{"formula": "Fe₃Pt₄Ni₂", "sg": "C2/m, no. 12", "xc": "PBEsol", "magnetization M [μ_B/atom]": 1.23}
{"formula": "AuAsTe", "sg": "Pca2₁, no. 29", "case": "2D slab, 2-layer", "xc": "HSE06+D3", "electron affinity χ [eV]": 4.12}
{"formula": "Ga₆NSbP₂As₂", "sg": "Pm, no. 6", "xc": "PET-OMAD-S (machine-learned potential)", "Hill shear modulus [GPa]": 38.26, "E_Hill [GPa]": 97.63, "maximum phonon frequency at Γ (simulation cell) [1/cm]": 517.6, "Poisson's ratio νH in the Hill approximation": 0.276, "Vickers hardness (empirical model) [GPa]": 5.778, "longitudinal wave speed cL in a polycrystal [km/s]": 4.883}
{"formula": "HgZnSe₂", "sg": "Pna2₁, no. 33", "xc": "MACE-MPA-0 (machine-learned potential)", "remark": "without LO-TO splitting", "highest optical phonon frequency at Γ [1/cm]": 195}
{"formula": "WO3", "sg": "P63cm", "xc": "AM05", "computed widest band gap in the vicinity of the Fermi level [eV]": 1.850, "computed energy of the lowest unoccupied state relative to the highest occupied state [eV]": 1.850, "experiment": "WO3 (phase not stated): band gap 2.7 eV (indirect, approximate)"}
{"formula": "Y₈BTe₄S₃", "sg": "R3̄m, no. 166", "case": "C at the S position (CS), site fraction 1/6", "xc": "HSE06", "average DOS within approximately ±0.4 eV of the Fermi level [states/eV per atom]": 0.275}
{"formula": "HfMoN₂(100) surface", "sg": "Pnma, no. 62", "case": "t_film = 13.6 Å", "xc": "HSE06", "average DOS within approximately ±0.2 eV of the Fermi level [states/eV per atom]": 0.234}
{"formula": "Ti5PtZn2", "sg": "I4/mmm", "case": "(100) surface, 3.8 Å film", "xc": "HISS", "remark": "doubtful: it includes the strain energy of another functional's geometry", "E_surf [J/m2]": 1.91}